DFT results

DFT-LDA run on CsCl-type VRu, substitutional Ca on the vanadium site, x_Ca = 25% finished: density of states within about 0.4 eV of the Fermi energy = 0.969 states/eV per atom
HSE06 hybrid DFT run on Mg6PtAg2(10-11) surface (space group #164), t_film = 11.0 Å finished: work function Φ = 3.29 eV
r2SCAN meta-GGA run on Cd3Zn3S4Te2 (space group Cm), neutral Te vacancy (next to 1 Cd and 3 Zn), 36-atom cell, from the pure elements finished: formation energy = 2.20 eV
DFT (PBEsol) run on CaMgZn2Al2 (space group #164), substitutional Hg on the Zn site, 1 in every 12 substituted finished: density of states within about 0.4 eV of the Fermi energy = 0.394 states/eV per atom
r2SCAN+rVV10 run on PdP3 (space group Im-3), S substituting for P, 1 in 24 finished: density of states within about 0.4 eV of the Fermi energy = 0.360 states/eV per atom
r2SCAN meta-GGA run on TiAu2Zn2(001) surface (space group #63), t_film = 6.5 Å finished: mean distance to the closest neighbouring atom = 2.652 Å, slab thickness between the outermost nuclei = 5.123 Å, shortest interatomic distance = 2.593 Å
DFT-LDA run on L12 TiIr3 (space group Pm-3m), (311) surface, 6.9 Å film (remark: doubtful: it includes the strain energy of another functional's geometry) finished: γ_surf = 3.55 J m-2
DFT (PBEsol) run on V15Rh (space group #221) finished: density of states within about 0.4 eV of the Fermi energy = 1.400 states/eV per atom
r2SCAN meta-GGA run on Ba2AlSiP(010) surface (space group #11), t_film = 13.0 Å finished: γ_surf = 0.76 J m-2
HSE06 hybrid DFT run on magnesium metasilicate post-perovskite(110) surface, t_film = 10.3 Å finished: IP = 7.10 eV
LDA+U run on ferroelectric lithium tantalate (space group #161), substitutional Zn on the Ta site, 1 in every 8 substituted finished: cell spin magnetic moment = 3 μB, maximum site-projected spin moment = 0.725 μB
r2SCAN meta-GGA run on ZrPd6Ga (space group #123), substitutional In on the Pd site (next to 2 Ga, 8 Pd and 2 Zr), 1 in every 24 substituted finished: lattice parameter a = 3.964 Å, c = 7.904 Å, avg. dopant–NN distance (12 neighbors) = 2.850 Å, atomic volume change ΔΩ/Ω0 = 1.166 %
DFT (PBEsol) run on CaIrO3 (space group Pnma), (001) surface, 5.3 Å film finished: γ_surf = 1.40 J m-2
r2SCAN+rVV10 run on Mo3VSe8 (space group P-6m2), Ga substituting for Mo (site 2 of 2), 1 in 9 finished: substitution energy = 3.93 eV
DFT (PBEsol) run on MnCu2Zn6 (space group #12) (remark: not the ground state) finished: compression modulus = 115 GPa
AM05 run on Pt4AuCu(110) surface (space group #123), t_film = 3.9 Å finished: density of states within about 0.2 eV of the Fermi energy = 1.658 states/eV per atom
r2SCAN meta-GGA run on V2CS (space group #194), substitutional Mg on the vanadium site, 1 in every 16 substituted (remark: doubtful: it includes the strain energy of another functional's geometry) finished: substitution energy = 0.76 eV
TASK run on CsI2Br (space group Pnma), (001) surface, 9.7 Å film finished: IP = 6.32 eV
r2SCAN meta-GGA run on ScPt2Si2 (space group #129) finished: lattice parameter a = 3.931 Å, c = 10.46 Å
DFT (PBEsol) run on TiO (space group P-62m) (remark: doubtful: the average over energy may be far from the value at the Fermi level itself, and can even change the other way) finished: density of states within about 0.4 eV of the Fermi energy = 0.248 states/eV per atom
rev-vdW-DF2 run on NbSn2PtTe8 (space group #10) finished: average volume per atom = 29.4 Å³/atom
HSE06 hybrid DFT run on V2Ti2O7(010) surface (space group #2), t_film = 10.0 Å finished: EA = 4.71 eV
HSE06 hybrid DFT run on Au2InSn (space group Pmmn) finished: calculated band-gap energy = 0.00 eV
optB88-vdW run on CaSn2S5 (space group #59) finished: conduction-band effective mass = 0.29 mₑ
PET-OMat-S (machine-learned potential) run on RuNiCuAl2 (space group #107) finished: formation energy from the elements = -0.48 eV atom⁻¹
PBEsol+D3(BJ)+SOC run on ordered GaSe0.5S0.5 (space group #160), atomically thin sheet, 1-layer (remark: doubtful) finished: EA = 3.67 eV
DFT (PBEsol) run on tiemannite (mercury selenide), substitutional Zn on the Hg site, 1 in every 16 substituted finished: substitution energy = -0.84 eV
r2SCAN+rVV10 run on ordered GeS0.25Se0.75 (space group #11), atomically thin sheet, 1-layer (remark: doubtful: it relaxed to a cell whose proportions differ from the given one's by over 8%) finished: EA = 3.35 eV
WC run on AuO (space group #14) (remark: doubtful: it includes the strain energy of another functional's geometry) finished: formation energy from the elements = 0.00 eV atom⁻¹
r2SCAN meta-GGA run on PtAgF6 (space group #148), neutral Pt on the Ag site, 32-atom supercell, elemental reference states finished: formation energy = 1.07 eV
DFT (PBEsol) run on SrAuGa2Sn (space group #44) finished: density of states within about 0.2 eV of the Fermi energy = 0.312 states/eV per atom
DFT (PBEsol) run on Ba4Ta2O9 (space group #176), substitutional Mn on the Ta site, 1 in every 4 substituted finished: substitution energy = 5.64 eV